Computed values

Task: estimate the DFT-PBEsol result for the Ti3Ru3Ni2Al2 (010) surface [Amm2] (8.3 Å thick layer).
Answer: surface formation energy 2.3 J/m2

Task: estimate the OFR2 result for the (110) surface of Heusler HfPd2Sn [Fm-3m] (11.5 Å film) (remark: doubtful: it includes the strain energy of another functional's geometry).
Answer: surface formation energy 1.4 J/m2